DFT results

Within DFT (PBEsol), Pt₃PdSi₈ in C2/m, monoclinic is found to have an energy of mixing from PtSi2 and PdSi2 in the Pnnm structure of -0.257 meV/atom.